First-principles data

Calculations on Ti substituting for Ta in TaO2F in Imma (1 in 8) with GAM yield a net spin moment of the cell of 1 μB and a largest spin moment on one atom of 0.180 μB.